First-principles data

TiN(111), with a full layer of NH in the places of the next N versus amorphous HfO2 with 6.7 OH per nm², initial uptake of MoO2Cl2 after the inhibitor (dimethylamino)trimethylsilane (100 Pa; a full layer wherever it stays), precursor at 10 Pa
functional: transition-state theory on optB88-vdW//r2SCAN+rVV10 (no better than guessing on published processes)
remark: r2SCAN+rVV10 missed its lab check on sticking probabilities; first steps on ideal surfaces, not a film's selectivity; one patch of a glass that a learned potential made; the limits are for a further step that takes 1 s or no time; this approach missed its lab check on selectivity
lower limit of log10 of the uptake rate on NH-covered TiN over that on HfO2 (250 °C): -4.0
upper limit of log10 of the uptake rate on NH-covered TiN over that on HfO2 (250 °C): 0.0